We ran DFT (r2SCAN) on Al2S3 [I41/amd] and found that its theoretical density is 2.68 g/cm³, its E_compound − E_competing phases is -67 meV/atom and its cohesive energy is 4.45 eV/atom. Experiment gives Al2S3 (P61) a cohesive energy of 4.59 eV per atom (heats of formation). Experiment gives Al2S3 (wurtzite, P63mc) a density of 2.55 g/cm³. When Ba1 Ca2 O3 [#194] is calculated with DFT (r2SCAN), the V/N is 15.8 Å³ per atom. We ran DFT (r2SCAN) on Al1 Fe4 Si3 Y2 [#38] and found that its shear elastic modulus is 53 GPa and its Young's modulus (Y) is 137 GPa. We ran DFT (r2SCAN) on Ba3 In1 N4 Sc1 [#15] and found that its formation energy from the elements is -0.89 eV/atom. We ran DFT (r2SCAN) on τ-manganese aluminum and found that its largest site-resolved magnetic moment is 3.19 μ_B, its net magnetization is 0.00 T, its modulus of the electron spin polarization P(E_F) is 0.00 % and its energy gain of the FM state over the most stable alternative spin configuration is -52 meV per magnetic atom. In the lab, MnAl (L1_0, P4/mmm) shows a saturation magnetisation of 0.704 T. In the lab, MnAl (τ, P4/mmm) shows an ordered moment of 1.94 μB (for Mn). We ran DFT (r2SCAN) on Mo1 O6 Y1 Zn2 [#29] (remark: the magnetic order is undecided) and found that its largest site-resolved magnetic moment is 0.45 μ_B, its net magnetization is 0.09 T and its energy gain of the FM state over the most stable alternative spin configuration is 0.0 meV per magnetic atom. When the (0001) surface of Fe15Ni17 [R-3m] is calculated with DFT (PBEsol), the E_surf is 2.30 J/m^2. We ran r2SCAN+U on V3SiO6 [I41/amd] and found that its B_0 is 150 GPa.